- ScTeCl, sheet: r²SCAN electron affinity χ 4.90 eV
- platinum disulfide (PtS2), free-standing 2D crystal, +4.8% biaxial strain in its plane: rSCAN electron affinity χ 4.98 eV
- SnSb2Te4, free-standing 2D crystal, +3% biaxial strain in its plane: GGA-PBE electron affinity χ 4.70 eV
- MoSTe, free-standing 2D crystal: r²SCAN (remark: doubtful) electron affinity χ 5.33 eV